Computed values

- SiO2/Si(001) stack compressed biaxially by 1.5%, Si atom (bonded to 1 O at 1.62 Å and 3 Si at 2.30 to 2.31 Å; bonded to the added O; 7.4 Å into the Si from the interface) at interstitial O (charge 0; 8.1 Å into the Si from the interface) in a stack: HSE06 ΔSCF (remark: atoms' shifts narrowly missed their lab check; one small model of the interface; the frozen core made Si's shifts 12% too large in test molecules) Si 2p BE shift (zero at the mean line inside defect-free Si) 0.48 eV
- layer of (001)-oriented m-HfO2 with an amorphous SiO2 underlayer, Si atom (bonded to 4 O at 1.59 to 1.71 Å; 2.3 Å from the defect's centre; 1.5 Å into the amorphous SiO2 from the interface) at interstitial H (charge +1; 3.3 Å into the amorphous SiO2 from the interface) in a stack: r²SCAN ΔSCF on HSE06 geometries (remark: atoms' shifts narrowly missed their lab check; one small model of the interface; the frozen core made Si's shifts 12% too large in test molecules) Si 2p CLS vs. mean BE inside defect-free a-SiO2 0.86 eV
- pseudomorphic Si0.5Ge0.5 on Si(001), Si atom (bonded to 2 Si at 2.36 to 2.48 Å and 1 Ge at 2.39 Å; 2.1 Å from the defect's centre; 6.3 Å into the Si0.5Ge0.5 from the interface) at a Si vacancy (charge 0; 7.7 Å into the Si0.5Ge0.5 from the interface) in a stack: r²SCAN ΔSCF on HSE06 geometries (remark: atoms' shifts narrowly missed their lab check; one small model of the interface; the frozen core made Si's shifts 12% too large in test molecules) Si 2p CLS vs. the mean BE in the defect-free Si0.5Ge0.5 interior -0.01 eV
- Hf0.5Zr0.5O2/SiO2 gate stack on Si(001), Si atom (bonded to 3 O at 1.69 to 1.78 Å and 1 Zr at 3.26 Å; 1.3 Å from the defect's centre; 0.7 Å into the amorphous SiO2 from the SiO2/Hf0.5Zr0.5O2 interface nearest the channel's lower face) at an O vacancy (charge 0; 0.1 Å into the amorphous Hf0.5Zr0.5O2 from the SiO2/Hf0.5Zr0.5O2 interface nearest the channel's lower face) in a stack: r²SCAN ΔSCF on HSE06 geometries (remark: atoms' shifts narrowly missed their lab check; one small model of the interface; a final state kept from drawing electrons into an empty level; the frozen core made Si's shifts 12% too large in test molecules; includes this model's interface dipole) Si 2p BE shift (zero at the mean line inside defect-free Si) 2.70 eV
- all-amorphous Al2O3-on-SiO2 stack, Si atom (bonded to 3 O at 1.63 to 1.67 Å and 1 Si at 2.37 Å; 1.4 Å from the defect's centre; 2.5 Å into the amorphous SiO2 from the interface) at an O vacancy (charge 0; 3.1 Å into the amorphous SiO2 from the interface) in a stack: PBEsol ΔSCF on HSE06 geometries (remark: atoms' shifts narrowly missed their lab check; one small model of the interface; the frozen core made Si's shifts 12% too large in test molecules) Si 2p core-level shift relative to the same atom in the defect-free structure -0.60 eV, initial-state contribution to the Si 2p core-level shift relative to the same atom without the defect -0.16 eV, core-hole screening contribution to the Si 2p shift with respect to the same atom in the absence of the defect -0.44 eV
- HfO2/SiO2 on s-Si0.75Ge0.25(001) (pseudomorphic to Si), Si atom (bonded to 1 O at 1.65 Å, 2 Si at 2.32 to 2.35 Å and 1 Sb at 2.63 Å; bonded to the added Sb; 0.6 Å into the Si0.75Ge0.25 from the Si0.75Ge0.25/SiO2 interface at the channel's lower face) at a Si dangling bond (backed by two Ge and one Si) with Sb in place of the Si (charge 0; 0.2 Å into the Si0.75Ge0.25 from the Si0.75Ge0.25/SiO2 interface at the channel's lower face) in a stack: PBEsol ΔSCF on HSE06 geometries (remark: atoms' shifts narrowly missed their lab check; one small model of the interface; the alloy is an ordered stand-in; the frozen core made Si's shifts 12% too large in test molecules) Si 2p CLS vs. the mean BE in the defect-free Si0.75Ge0.25 interior 0.82 eV, initial-state component of the Si 2p binding-energy shift, referenced to the average peak position inside the pristine Si0.75Ge0.25 0.52 eV, final-state shift ΔE_fin(Si 2p) relative to the defect-free Si0.75Ge0.25 interior mean 0.30 eV
- SiO2 on GaN(1-100), Si atom (bonded to 1 H at 1.44 Å and 3 O at 1.59 to 1.60 Å; bonded to the added H; 1.9 Å into the amorphous SiO2 from the interface) at an N vacancy with added 2 H (charge 0; spin moment 1 μB; 0.3 Å into the amorphous SiO2 from the interface) in a stack: r²SCAN ΔSCF on HSE06 geometries (remark: atoms' shifts narrowly missed their lab check; one small model of the interface; the mean of any spin-split line; atoms move off their sites; a lower structure may be missing; the frozen core made Si's shifts 12% too large in test molecules) Si 2p core-level shift relative to the same atom in the defect-free structure -0.26 eV
- SiO2 film on Si3N4, Si atom (bonded to 4 N at 1.64 to 1.84 Å; 1.6 Å from the defect's centre; 3.9 Å into the amorphous Si3N4 from the interface) at an N dangling bond (backed by two Si) (charge -1; 4.4 Å into the amorphous Si3N4 from the interface) in a stack: r²SCAN ΔSCF on HSE06 geometries (remark: atoms' shifts narrowly missed their lab check; one small model of the interface; the frozen core made Si's shifts 12% too large in test molecules) Si 2p CLS vs. mean BE inside defect-free a-Si3N4 -0.97 eV